Calculated properties

Formula & Symmetry & Method & Remark & Result \\
\hline
ScZr4In & Cmmm & DFT-PBEsol & - & volume 22.0 Å³ per atom \\
tetragonal caesium hexafluoroaluminate & I4/mmm & DFT-PBEsol & doubtful & hole mass (harmonic mean over directions) 3.702 m_e \\